First-principles data

Q: What does r²SCAN give for Y₂Pd₃AuAl₄ intermetallic (space group P4̄m2)?
A: The avg. Bader vol. (Y) is 16.3 Å³, the avg. Bader vol. (Pd) is 29.7 Å³, the avg. Bader vol. (Au) is 28.4 Å³ and the avg. Bader vol. (Al) is 9.2 Å³.

Task: estimate the r2SCAN+rVV10 result for calcium lanthanum tin nitride (CaLa₂SnN) (space group P4/mmm).
Answer: modulus of rigidity 48.2 GPa, Young modulus 118 GPa, Poisson's coefficient ν 0.23, mass per unit volume 5.90 g/cm³, bulk modulus 72.3 GPa and universal anisotropy 0.15

Task: estimate the r²SCAN result for Y₈RuAl₃ intermetallic (space group P6₃mc).
Answer: electronic DOS at the Fermi energy 0.80 per eV per atom

Task: estimate the r²SCAN result for LaAu₈Bi₃ intermetallic (space group R3m).
Answer: real part of the dielectric constant at a wavelength of 633 nm -1.1 and optical dielectric constant (imaginary part, 633 nm) 30